DFT results

the aqueous cleavage of the Si-N bond of SiH-NH at a corner of the cage Si4(NH)6, whose other corners bear H (a cluster model of silicon nitride) by water (associative reaction in pure water with 3 more waters included explicitly) was studied in r²SCAN-D4/SMD//B3LYP-D4 (remark: this method missed its lab check; ωB97M-V's Si-N barriers are far below those from measured etch rates), where its free energy of activation ΔG_act (25 °C, max. rise from reactants or any prior minimum) equals 70.6 kJ mol⁻¹ and its decadic logarithm of the Eyring–Polanyi rate per bond in s⁻¹ at 25 °C in neat water equals 0.4.
Within PBE0-D3(BJ)/SMD//B3LYP-D4, the aqueous cleavage of the Si-O bond of Si(CH2NH2)(OH)2-OSiH3 (a cluster model of a low-k film or a silane's monolayer) by OH⁻ (3 extra explicit H2O, [etchant] = 1 M, associative pathway) (remark: this method missed its lab check) is found to have a free energy of activation ΔG_act (25 °C, max. rise from reactants or any prior minimum) of 64.4 kJ mol⁻¹ and a log10 of the Eyring rate constant per bond (s⁻¹) at 25 °C and 1 M etchant of 1.5.
Within PBE0-D3(BJ)/SMD//B3LYP-D4, the aqueous cleavage of the Ge-O bond of GeH3-OH by H3PO4 (3 further explicit waters, etchant at 1 mol/L, associative path) (remark: this method missed its lab check) is found to have a free energy of activation ΔG_act (25 °C, max. rise from reactants or any prior minimum) of 50.2 kJ mol⁻¹ and a log10 of the Eyring rate constant per bond (s⁻¹) at 25 °C and 1 M etchant of 4.0.
Within r²SCAN-D4/SMD//B3LYP-D4, attack by two HF(aq) on the SiN_x model cluster Si(NH₂)₂F-NHSiH₃ with rupture of the Si–N bond (3 additional explicit water molecules, 1 M preassociated etchant, associative pathway) (remark: this method missed its lab check; probably overstates the barrier, as another protonated group would leave first; ωB97M-V's Si-N barriers are far below those from measured etch rates) is found to have a free energy of activation ΔG_act (25 °C, max. rise from reactants or any prior minimum) of 53.5 kJ mol⁻¹ and a log10(k_Eyring/s⁻¹) per bond at 25 °C with 1 mol/L pre-associated etchant of 3.4.